Calculated properties

DFT (r2SCAN) predicts that diffusion of N along the (11$\bar{2}$1)[1$\bar{1}$00] symmetric tilt GB in hcp Ru (remark: this method missed its lab check) has a ΔE for moving the solute from its most stable bulk Ru site to the segregation site (negative = downhill) of -0.54 eV.